Simulation summary

Zr4Co7Ge6 in #229, neutral Zr monovacancy, cell size N_atoms = 34 | r2SCAN | mean outward displacement of first-shell atoms from the defect site -0.071 Å | largest displacement of a host atom 0.159 Å
Nb5Pt4Cu in #123, neutral Cu monovacancy, cell size N_atoms = 40 | r2SCAN | mean outward displacement of first-shell atoms from the defect site -0.021 Å | largest displacement of a host atom 0.051 Å